{"compound": "HfO5W", "space_group": "#6", "system": "N-for-O substitution (N_O) (site 2 of 5), N doping level: 5%", "method": "PBEsol", "density of states within about 0.4 eV of the Fermi level [states/eV per atom]": 0.187}
{"compound": "WMoSe2Te2", "space_group": "Pm", "system": "I substituting for Se (site 1 of 4), 12.5% I", "method": "LDA", "remark": "doubtful: the average over energy may be far from the value at the Fermi level itself, and can even change the other way", "density of states within about 0.4 eV of the Fermi level [states/eV per atom]": 0.325}
{"compound": "Cr3Fe3Ir2", "space_group": "#187", "system": "Pt-for-Fe substitution (Pt_Fe), 1/9 substitution", "method": "PBE", "density of states within about 0.4 eV of the Fermi level [states/eV per atom]": 1.010}
{"compound": "HfMoN2", "space_group": "#187", "system": "neutral vacancy on the Mo sublattice (V_Mo), supercell of 36 atoms", "method": "PBE", "density of states within about 0.4 eV of the Fermi level [states/eV per atom]": 0.474}
{"compound": "B2SiV5 T2 phase", "system": "Nb-for-vanadium substitution (Nb_V) (14-fold site), Nb doping level: 10%", "method": "r2SCAN", "density of states within about 0.4 eV of the Fermi level [states/eV per atom]": 0.461}
{"compound": "palladium diselenide", "space_group": "#205", "system": "S-for-Se substitution (S_Se), 1/16 substitution", "method": "PBEsol", "density of states within about 0.4 eV of the Fermi level [states/eV per atom]": 0.574}
{"compound": "Co4NbTi", "space_group": "#216", "system": "neutral Co on the Nb site (Co_Nb), supercell of 24 atoms", "method": "PBEsol", "density of states within about 0.4 eV of the Fermi level [states/eV per atom]": 1.470, "spin polarisation near the Fermi level [%]": -15.99, "largest spin moment on one atom [μB]": 1.180}
{"compound": "ScTaMo4", "space_group": "F-43m", "system": "neutral Mo-on-Sc antisite, 24-atom cell", "method": "PBE", "density of states within about 0.4 eV of the Fermi level [states/eV per atom]": 0.713}